Simulation summary

HSE06 run on rhombohedral SrNi4O8 (space group R-3m, No. 166) finished: calculated bandgap energy = 1.71 eV
r²SCAN run on Nb3SiC (space group Cmcm) finished: calculated bandgap energy = 0.00 eV